Calculated properties

Ni2Al3 (#164), freestanding [0001]-oriented nanowire, 0.59 nm in diameter,, 10 atoms per repeat, as Al6Ni4 by PBEsol on rescaled r2SCAN geometries → Fermi-level density of states D(EF) after broadening (EF lying in the energy gap) 0.323 states/(eV atom)
bare Pt(111), B atom (in B2H3; bonded to 2 H and B, and to 2 Pt of the surface; one of 2 alike) of reacted B2H6 (split into B2H3 (on Pt) and 3 × H (on Pt)), coverage 0.94 per nm² by RPBE ΔSCF on r2SCAN+rVV10 geometries (remark: not checked against measurements; other products may be lower) → B 1s CLS (reference: B bonded to 4 H and B in B2H6 gas, adsorbate-free surface WF added) -2.40 eV
ZnTe (F-43m), Sb on Zn's site, charge +1, no free-carrier scattering, 1e20 defects/cm³ by PBEsol (partly with r2SCAN force constants) + T-matrix and Boltzmann transport (remark: the same calculation in r2SCAN missed its lab check on dopants that give free carriers; from a small supercell, whose images affect the defect strongly) → LTC at 300 K with the defect modelled solely by its mass difference ΔM 18.8 W m-1 K-1
interstitial O in non-crystalline In-Ga oxide of metal ratio In:Ga = 1:1, at a site where it rests at charge 0 as a peroxide ion, with O bonded to Ga at 2.00 Å, In at 2.16 Å, and O bonded to In at 2.22 Å, In at 2.34 Å, In at 2.53 Å by r²SCAN (remark: a learned potential made the glass; not checked against measurements, and a related check on crystals missed; one site in one model; includes a lasting rearrangement of the glass) → (0/2-) transition level above the valence band 0.73 eV